Computed values

Task: estimate the HSE06 hybrid DFT result for a (101̄0)-oriented surface of RuZn₂Si (space group #194) (6.9 Å film) (remark: doubtful).
Answer: density of states within about 0.2 eV of the Fermi level 0.300 states/eV per atom

Q: What does HSE12 give for BaCu₂GaS₄ (space group #121)?
A: The density of states within about 0.2 eV of the Fermi level is 0.365 states/eV per atom.